Computed values

| Compound | System | Functional | Remark | ¹¹⁵In HFC tensor principal value closest to zero [MHz] | A(¹¹⁵In) principal value (second largest in magnitude) [MHz] | Principal ¹¹⁵In hyperfine coupling constant of largest magnitude [MHz] |
|---|---|---|---|---|---|---|
| c-indium(III) oxide | defect pair of aluminum substituting for indium and gallium substituting for indium, charge +1, spin 1/2, on the In site with 6 O at a mean 2.18 Å and the In site with 6 O at a mean 2.19 Å, about C1 symmetry, nucleus: In with 6 O at 2.12 to 2.22 Å, 2.22 Å from the atom with the most spin | HSE06 | the isotropic part lacks core polarization | -99.3 | -101 | -108 |
| indium phosphide | defect pair of a phosphorus-on-indium antisite and an indium monovacancy, charge 0, spin 1/2, about Cs symmetry, nucleus: In with 4 P at 2.55 to 2.57 Å, 2.55 Å from the atom with the most spin | HSE06 | a lower, rearranged state exists; the isotropic part lacks core polarization | -98.7 | -98.9 | -104 |